{"formula": "Ca4SeTe3", "sg": "R3m", "xc": "HSE06", "average volume per atom [Å³ per atom]": 42.2}
{"formula": "Zn4SnSSe4", "sg": "R3m", "xc": "HSE06", "calculated band-gap energy [eV]": 0.00}
{"formula": "ordered Sc₀.₅Al₀.₅N", "sg": "P3m1, No. 156", "case": "biaxial ε_∥ = -1%, (112̄0) plane", "xc": "r2SCAN", "a-axis lattice constant [Å]": 3.307, "lattice constant c [Å]": 5.132, "density ρ [g cm⁻³]": 3.383, "mean distance to the closest neighbouring atom [Å]": 1.930, "shortest Al nearest-neighbour distance [Å]": 1.868, "distance from aluminum to the furthest atom in its first coordination sphere [Å]": 1.983}
{"formula": "Mo₂Se₆Ti", "sg": "C2/m, No. 12", "xc": "r²SCAN+rVV10", "modulus of rigidity (Hill average) [GPa]": 24.80, "Young's modulus (Voigt–Reuss–Hill average) [GPa]": 61.69, "Voigt-Reuss-Hill Poisson ratio ν_VRH": 0.244}
{"formula": "Al₂GaP₃", "sg": "I4̄m2, No. 119", "case": "biaxial ε_∥ = +1%, (001) plane", "xc": "HSE06", "calculated band-gap energy [eV]": 2.20}
{"formula": "Co₂CuMnN", "sg": "P4/mmm, No. 123", "xc": "optPBE-vdW", "magnetic moment per atom [μB per atom]": 0.98}
{"formula": "HfS₆SnZr", "sg": "R3, No. 146", "case": "external pressure of 1 GPa", "xc": "r²SCAN+D3(BJ)", "average volume per atom [Å³ per atom]": 22.2}
{"formula": "AuH₂Li", "sg": "R3̄m, No. 166", "case": "under uniaxial strain of -3% in the [112̄0] direction, other dimensions fixed", "xc": "LDA", "minimum optical phonon frequency ω_min at the Γ point (imaginary modes negative) [cm-1]": 244.4}